{"formula": "gas-phase dissociative ionization e⁻ + GeMe2(vinyl) → GeMe2⁺ + C2H3 + 2 e⁻", "xc": "B2GP-PLYP-D3(BJ)//ωB97X-D3(BJ)", "remark": "not checked against measurements", "thermochemical threshold at 0 K [eV]": 10.31}